Computed values

* anti-CdI2-type dititanium oxide, boron on the oxygen site, sublattice concentration 1/9: DFT-LDA electronic density of states near the Fermi level (within about 0.4 eV) 0.577 states/eV per atom
* Mo2La2C3(010) surface [C2/m, monoclinic], thickness t = 6.9 Å: r²SCAN workfunction 2.76 eV